{"formula": "Ta2NiSe4S2", "sg": "C2/m, #12", "xc": "r2SCAN+rVV10", "average Bader volume of Ni [Å³]": 12.6, "average Bader volume of Ta [Å³]": 12.7, "average Bader volume of Se [Å³]": 25.6, "average Bader volume of S [Å³]": 22.9}
{"formula": "Mn3Fe", "sg": "Amm2, #38", "xc": "r²SCAN", "average Bader volume of Mn [Å³]": 13.4, "average Bader volume of Fe [Å³]": 13.1}
{"formula": "BaSr2Ag2", "sg": "P21/m, #11", "xc": "r²SCAN", "average Bader volume of Ba [Å³]": 37.1, "average Bader volume of Sr [Å³]": 28.0, "average Bader volume of Ag [Å³]": 50.1}
{"formula": "La3AgSnSe7", "sg": "P63, #173", "xc": "r2SCAN+rVV10", "average Bader volume of Ag [Å³]": 19.9, "average Bader volume of La [Å³]": 21.8, "average Bader volume of Sn [Å³]": 18.8, "average Bader volume of Se [Å³]": 30.6}
{"formula": "Hf3InC", "sg": "Cmcm", "xc": "r²SCAN", "average Bader volume of Hf [Å³]": 16.2, "average Bader volume of In [Å³]": 28.2, "average Bader volume of C [Å³]": 14.6}
{"formula": "Rb2SeCl4", "sg": "I4/mmm", "xc": "r2SCAN+rVV10", "average Bader volume of Rb [Å³]": 27.2, "average Bader volume of Se [Å³]": 27.2, "average Bader volume of Cl [Å³]": 32.4}
{"formula": "V12IrGa3", "sg": "Pmmm", "xc": "r²SCAN", "average Bader volume of V [Å³]": 11.8, "average Bader volume of Ir [Å³]": 22.3, "average Bader volume of Ga [Å³]": 17.2}
{"formula": "ScMg2Pd2Ga", "sg": "Pmc21, #26", "xc": "r²SCAN", "average Bader volume of Sc [Å³]": 11.6, "average Bader volume of Mg [Å³]": 6.9, "average Bader volume of Pd [Å³]": 32.0, "average Bader volume of Ga [Å³]": 18.5}
{"formula": "Ir2Al3", "sg": "P-3m1, #164", "xc": "r²SCAN", "average Bader volume of Ir [Å³]": 30.2, "average Bader volume of Al [Å³]": 5.7}
{"formula": "LuNiP", "sg": "P63/mmc, #194", "xc": "r²SCAN", "average Bader volume of Lu [Å³]": 13.6, "average Bader volume of Ni [Å³]": 14.4, "average Bader volume of P [Å³]": 19.6}
{"formula": "CaCr3O(PO4)3", "sg": "P21/m", "xc": "r2SCAN+U", "average Bader volume of Ca [Å³]": 12.4, "average Bader volume of Cr [Å³]": 8.2, "average Bader volume of P [Å³]": 2.8, "average Bader volume of O [Å³]": 14.5}
{"formula": "BaPtZn4", "sg": "Pmma", "xc": "r²SCAN", "average Bader volume of Ba [Å³]": 29.2, "average Bader volume of Pt [Å³]": 24.9, "average Bader volume of Zn [Å³]": 18.3}
{"formula": "Nb3Mn8Fe", "sg": "P3m1, #156", "xc": "r²SCAN", "average Bader volume of Nb [Å³]": 15.8, "average Bader volume of Mn [Å³]": 13.4, "average Bader volume of Fe [Å³]": 14.2}
{"formula": "ZrTiRh2Bi2", "sg": "Pm", "xc": "r²SCAN", "average Bader volume of Zr [Å³]": 15.3, "average Bader volume of Ti [Å³]": 12.0, "average Bader volume of Rh [Å³]": 22.5, "average Bader volume of Bi [Å³]": 27.0}
{"formula": "BaAg2SiTe4", "sg": "I222", "xc": "r2SCAN+rVV10", "average Bader volume of Ag [Å³]": 23.8, "average Bader volume of Ba [Å³]": 28.6, "average Bader volume of Si [Å³]": 15.5, "average Bader volume of Te [Å³]": 40.0}
{"formula": "Ca2RhSn8", "sg": "P4/mmm, #123", "xc": "r²SCAN", "average Bader volume of Ca [Å³]": 14.3, "average Bader volume of Rh [Å³]": 20.8, "average Bader volume of Sn [Å³]": 28.4}
{"formula": "Cu2F5", "sg": "C2/c, #15", "xc": "r²SCAN", "average Bader volume of Cu [Å³]": 7.8, "average Bader volume of F [Å³]": 12.4}
{"formula": "cubic rubidium hexafluorotitanate(IV)", "xc": "r²SCAN", "average Bader volume of Rb [Å³]": 25.4, "average Bader volume of Ti [Å³]": 6.4, "average Bader volume of F [Å³]": 16.2}
{"formula": "CrAu5", "sg": "C2/m", "xc": "r²SCAN", "average Bader volume of Cr [Å³]": 11.4, "average Bader volume of Au [Å³]": 18.4}
{"formula": "CuPtWO6", "sg": "Pc, #7", "xc": "r2SCAN+U", "average Bader volume of Cu [Å³]": 8.8, "average Bader volume of Pt [Å³]": 12.2, "average Bader volume of W [Å³]": 8.7, "average Bader volume of O [Å³]": 11.4}
{"formula": "Na4P2O7", "sg": "P212121, #19", "xc": "r²SCAN", "average Bader volume of Na [Å³]": 8.8, "average Bader volume of P [Å³]": 2.9, "average Bader volume of O [Å³]": 17.7}
{"formula": "NiIr3Si2", "sg": "Pmc21, #26", "xc": "r²SCAN", "average Bader volume of Ni [Å³]": 10.5, "average Bader volume of Ir [Å³]": 17.2, "average Bader volume of Si [Å³]": 7.7}
{"formula": "C8H14O4", "sg": "P21/c, #14", "xc": "r2SCAN+rVV10", "average Bader volume of C [Å³]": 7.2, "average Bader volume of H [Å³]": 5.8, "average Bader volume of O [Å³]": 16.7}
{"formula": "BaCu3Si", "sg": "P4/nmm, #129", "xc": "r²SCAN", "average Bader volume of Ba [Å³]": 24.6, "average Bader volume of Cu [Å³]": 17.1, "average Bader volume of Si [Å³]": 19.3}
{"formula": "Co7Al3", "sg": "C2/m", "xc": "r²SCAN", "average Bader volume of Co [Å³]": 14.0, "average Bader volume of Al [Å³]": 5.4}
{"formula": "HfZrTi2P2", "sg": "I4mm, #107", "xc": "r²SCAN", "average Bader volume of Hf [Å³]": 15.7, "average Bader volume of Zr [Å³]": 15.0, "average Bader volume of Ti [Å³]": 11.8, "average Bader volume of P [Å³]": 21.6}
{"formula": "Rb3K3HgBr8", "sg": "R-3m, #166", "xc": "r2SCAN+rVV10", "average Bader volume of Rb [Å³]": 28.9, "average Bader volume of K [Å³]": 22.2, "average Bader volume of Hg [Å³]": 21.8, "average Bader volume of Br [Å³]": 43.7}
{"formula": "ErScS3", "sg": "Pnma", "xc": "r²SCAN", "average Bader volume of Er [Å³]": 15.1, "average Bader volume of Sc [Å³]": 9.8, "average Bader volume of S [Å³]": 26.6}
{"formula": "Sr2La3PaN6", "sg": "C2/m, #12", "xc": "r²SCAN", "average Bader volume of Sr [Å³]": 17.6, "average Bader volume of La [Å³]": 20.4, "average Bader volume of Pa [Å³]": 17.4, "average Bader volume of N [Å³]": 17.2}
{"formula": "α-elemental sulfur", "xc": "r2SCAN+rVV10", "average Bader volume of S [Å³]": 25.1}
{"formula": "K3Pb2CeSe6", "sg": "C2/m", "xc": "r2SCAN+rVV10", "average Bader volume of K [Å³]": 21.7, "average Bader volume of Pb [Å³]": 25.0, "average Bader volume of Ce [Å³]": 19.8, "average Bader volume of Se [Å³]": 38.3}
{"formula": "MoMn4SiC", "sg": "Cmc21, #36", "xc": "r²SCAN", "average Bader volume of Mo [Å³]": 15.2, "average Bader volume of Mn [Å³]": 10.6, "average Bader volume of Si [Å³]": 14.2, "average Bader volume of C [Å³]": 9.5}